Compound; Space group; Theory; Density [g/cm³]; Mean distance to the nearest neighbour [Å]; Lattice constant a [Å]; Lattice constant c [Å]; Mean distance from the Hf site to its 8 nearest neighbours [Å]
Zr2HfO6; P-3m1; PBE; 7.627; 2.206; 3.606; 8.834; 2.206